r2SCAN+rVV10 predicts that ZrZnN2 in Pna2_1, No. 33 has a ρ_calc of 5.71 g cm⁻³, a formation energy with respect to competing phases of 74 meV per atom and a cohesion energy of 5.42 eV/atom.
DFT (r2SCAN) gives GaAu5Ag in P4/mmm, No. 123 a ρ_calc of 15.33 g cm⁻³, a formation energy with respect to competing phases of 13 meV per atom, a cohesion energy of 3.35 eV/atom and a Fermi-level density of states of 0.29 per eV per atom.
DFT (r2SCAN) gives Ga2AgTb in Cmcm, No. 63 a ρ_calc of 8.72 g cm⁻³, a formation energy with respect to competing phases of 58 meV per atom and a Fermi-level density of states of 0.36 per eV per atom.
DFT (r2SCAN) gives Ru2ThSiC in Cmcm, No. 63 (nonmagnetic calculation) a ρ_calc of 9.97 g cm⁻³, a cohesion energy of 6.84 eV/atom and a Fermi-level density of states of 0.367 per eV per atom.
DFT (r2SCAN) gives PdRuNb6 in Pm-3, No. 200 a ρ_calc of 9.25 g cm⁻³, a formation energy with respect to competing phases of 15 meV per atom, a cohesion energy of 6.33 eV/atom and a Fermi-level density of states of 0.70 per eV per atom.
DFT (r2SCAN) gives Ga8As7P in F-43m, No. 216 a ρ_calc of 5.15 g cm⁻³, a formation energy with respect to competing phases of 3 meV per atom and a cohesion energy of 3.35 eV/atom.
DFT (r2SCAN) gives Pt2Si2Sb in P6_3/mmc, No. 194 a ρ_calc of 10.46 g cm⁻³, a formation energy with respect to competing phases of 117 meV per atom, a cohesion energy of 5.12 eV/atom and a Fermi-level density of states of 0.33 per eV per atom.
r2SCAN+U gives V2Si2O7 in P-1, No. 2 a ρ_calc of 3.77 g cm⁻³ and a formation energy with respect to competing phases of 44 meV per atom.
DFT (r2SCAN) gives WLuN3 in R3c, No. 161 a ρ_calc of 11.02 g cm⁻³, a formation energy with respect to competing phases of 49 meV per atom and a cohesion energy of 6.47 eV/atom.
r2SCAN+U gives BiCo8O16P3F4 in P1, No. 1 a ρ_calc of 4.90 g cm⁻³ and a formation energy with respect to competing phases of 107 meV per atom.
DFT (r2SCAN) gives HfBa2O4 in I4/mmm, No. 139 a ρ_calc of 7.34 g cm⁻³, a formation energy with respect to competing phases of -10 meV per atom and a cohesion energy of 6.54 eV/atom.
DFT-PBEsol predicts that Nb3B4 in Immm has a ρ_calc of 7.42 g cm⁻³, a formation energy with respect to competing phases of -5 meV per atom and a Fermi-level density of states of 0.29 per eV per atom. In the lab, Nb3B4 (Immm) shows a density of 7.28 g/cm³ (orthorhombic, theoretical density).
r2SCAN+rVV10 predicts that ε-Cu3Sn in Pmmn has a ρ_calc of 9.29 g cm⁻³, a formation energy with respect to competing phases of 18 meV per atom, a cohesion energy of 3.95 eV/atom and a Fermi-level density of states of 0.26 per eV per atom. Experiment gives it a density of 8.9 g/cm³ (orthorhombic Cu3Ti type).
DFT (r2SCAN) gives MoGe in P213 a ρ_calc of 9.11 g cm⁻³, a formation energy with respect to competing phases of 73 meV per atom, a cohesion energy of 4.82 eV/atom and a Fermi-level density of states of 0.67 per eV per atom.
HSEsol gives In15CuTe8S16 in Cm, No. 8 a ρ_calc of 4.44 g cm⁻³ and a formation energy with respect to competing phases of 86 meV per atom.
DFT (r2SCAN) gives Zr2PSe2 in R-3m, No. 166 a ρ_calc of 5.34 g cm⁻³, a formation energy with respect to competing phases of 8 meV per atom, a cohesion energy of 5.53 eV/atom and a Fermi-level density of states of 0.31 per eV per atom.
r2SCAN+rVV10 predicts that Ga4CdSb4Se in R3m, No. 160 has a ρ_calc of 5.59 g cm⁻³, a formation energy with respect to competing phases of 7 meV per atom and a cohesion energy of 3.04 eV/atom.
DFT (r2SCAN) gives Pd5Se in C2/m, No. 12 a ρ_calc of 11.00 g cm⁻³, a formation energy with respect to competing phases of 48 meV per atom, a cohesion energy of 3.93 eV/atom and a Fermi-level density of states of 0.80 per eV per atom.
r2SCAN+rVV10 gives ScTe in P6_3/mmc, No. 194 a ρ_calc of 5.71 g cm⁻³, a formation energy with respect to competing phases of 16 meV per atom, a cohesion energy of 4.71 eV/atom and a Fermi-level density of states of 0.57 per eV per atom. In the lab, ScTe (hexagonal, P63/mmc) shows a density of 5.65 g/cm³ (298 K).
DFT (r2SCAN) gives TbPdAl in P-62m a ρ_calc of 8.16 g cm⁻³, a formation energy with respect to competing phases of 11 meV per atom and a Fermi-level density of states of 0.64 per eV per atom.
DFT (r2SCAN) predicts that AlInCu2Te4 in I-4, No. 82 has a ρ_calc of 5.61 g cm⁻³, a formation energy with respect to competing phases of 2 meV per atom and a cohesion energy of 3.25 eV/atom.
r2SCAN+rVV10 gives GaZnAgTe3 in P-4, No. 81 a ρ_calc of 5.88 g cm⁻³, a formation energy with respect to competing phases of 16 meV per atom and a cohesion energy of 2.93 eV/atom.
DFT (r2SCAN) gives WZrHf14O32 in P1, No. 1 a ρ_calc of 9.88 g cm⁻³, a formation energy with respect to competing phases of 24 meV per atom and a cohesion energy of 7.70 eV/atom.
DFT (r2SCAN) gives CrB-type YGe a ρ_calc of 5.90 g cm⁻³, a cohesion energy of 4.98 eV/atom and a Fermi-level density of states of 0.444 per eV per atom.